Calculated properties

- pyrargyrite (Ag3SbS3): HSE06+D3 formation enthalpy -0.18 eV atom⁻¹ [measured: formation enthalpy = -141 kJ/mol (298 K, EMF)]
- AsF5 (P63/mmc): r2SCAN+rVV10 formation enthalpy -2.25 eV atom⁻¹
- CsTl3TiO4 (P1): HSEsol net magnetic moment μ 0.00 Bohr magnetons per atom
- HSF (I-4): r2SCAN+D4 net magnetic moment μ 0.00 Bohr magnetons per atom